| compound | symmetry | system | functional | remark | result |
|---|---|---|---|---|---|
| (101̄0) surface of β-Si₃N₄ bearing 4.5 NH₂ and 4.5 NH per square nanometer | - | band of the symmetric N-H stretch of hydrogen-bonded NH2 bonded to Si (6 modes per cell) at the reacting site before the step N-H* + HfCl4 → N-HfCl3* + HCl, simulation cell of 1.3 nm² | r2SCAN+rVV10 | such values missed their lab check in r2SCAN+rVV10 | lowest harmonic frequency in the band 3420 cm-1; position of the band's highest-lying mode in the harmonic approximation 3432 cm-1 |
| Os | P63/mmc | free-standing 0.65 nm thick (0001) film, 3 atomic layers, with 7.7 H atoms/nm² adsorbed in an ordered layer on the top face, 300 K, current along [11-20] | PBEsol + non-self-consistent spin-orbit coupling on rescaled r2SCAN geometries | not checked against measurements | ballistic conductance per unit width at E − E_F = -0.2 eV 8.57 G₀/nm; ballistic conductance per unit width at E − E_F = -0.1 eV 8.84 G₀/nm; ballistic conductance per unit width at E − E_F = +0.1 eV 10.0 G₀/nm; ballistic conductance per unit width at E − E_F = +0.2 eV 10.6 G₀/nm |
| reaction Zr(MeCp)(CH3)* → Zr(CH3)* + (MeCp)* on Si-terminated ZrSi2(021) (axes c < a < b) | - | - | RPBE//rev-vdW-DF2 | no saddle was found on the path | maximum energy along the proposed reaction path, relative to the adsorbed reactant 1.66 eV |
| GaN/Si₃N₄ heterostructure formed on the polar surfaces of GaN | - | Si dangling bond (backed by three N) (charge +1; 4.9 Å into the amorphous Si3N4 from the interface at the N face (000-1) of GaN; nearest its centre are Si at 0.0 Å, N at 1.6 Å and N at 1.6 Å) in a stack | PBEsol on HSE06 geometries | atoms' shifts narrowly missed their lab check; one small model of the interface | defect-induced Si 2p core-level binding-energy shift without final-state effects, for an individual atom 0.0 Å from the defect centre 1.68 eV; defect-induced initial-state N 1s binding-energy shift for one atom 1.6 Å from the defect center (lower-valued of 2 site types at that distance) 1.08 eV; initial-state N 1s core-level shift (CLS) in binding energy due to the defect for a single atom at 1.6 Å from its centre (higher in value of 2 inequivalent sites there) 1.20 eV; defect-induced N 1s core-level binding-energy shift without final-state effects, for an individual atom 1.7 Å from the defect centre 1.16 eV; defect-induced Si 2p core-level binding-energy shift without final-state effects, for an individual atom 2.5 Å from the defect centre 0.80 eV; defect-induced Si 2p core-level binding-energy shift without final-state effects, for an individual atom 2.7 Å from the defect centre 0.53 eV |
| HfO₂ (hafnium oxide) | Pca2₁, #29 | C–Zr complex (C_O–Zr_Hf), charge -1, spin 1/2, on the O site with 4 Hf at a mean 2.18 Å, about C1 symmetry, nucleus: Zr with 6 O at 2.05 to 2.29 Å and 1 C at 2.19 Å, part of the defect, 2.19 Å from the atom with the most spin | DD-PBE0 on HSE06 geometries | this charge is never the stable one; the electron may be partly the host's own | ⁹¹Zr quadrupole coupling constant C_Q -19.6 MHz; net spin within the atom's Voronoi cell 0.069 electrons |
| aqueous oxidation of the Si-As bond of SiH2(OH)-AsH2 (a cluster model of arsenic-doped silicon) by peracetic acid with HF | - | +3 explicit H2O, [preassociated etchant] = 1 M, stepwise oxidation | LC-ωPBE-D3(BJ)/SMD//B3LYP-D4 | this method missed its lab check; the change with temperature is unreliable | log10 of the pseudo-first-order Eyring rate constant per bond in s⁻¹ at 80 °C and 1 mol/L preassociated etchant -3.3 |
| free-standing (0001)-cut membrane of corundum-structured Al₂O₃ (R3̄c) comprising 7 cationic layers | - | indexed on a 4.8 × 4.8 × 13.0 Å cell, 2×2 supercell, clean, 1 La substituting for Al per 78 Å² cell in the second cation layer | r2SCAN+rVV10 | not checked against measurements | solution energy (taking up hexagonal La2O3 and giving off corundum) 3.043 eV per La; vacuum-level offset of the doped film minus that of the undoped film (dopant-side face relative to the opposite face) -1.03 eV |
| clean GaN(101̄0) slab | - | Si atom (bonded to 2 H and 2 I) of intact adsorbed SiH2I2, adsorbed at a surface density of 1.01 × 10¹⁴ per cm² | r2SCAN on r2SCAN+rVV10 geometries | at best metastable, as a reacted form is lower | ground-state Bader charge of Si 2.31 e |